Computed values

compound & system & functional & remark & ν_imag(TS) (lower bound) [cm⁻¹] \\
\hline
OH-terminated SiO2(101) (α-cristobalite, single silanols, 4.9 OH nm⁻²) & etch step (*O)Si(CH3)3 + H2O(g) → *OH + Si(CH3)3(OH)(g) (H2O breaking the last Si-O back bond), lateral cell size: 1.63 nm² & r2SCAN+rVV10 & so low a frequency is only rough & 178 \\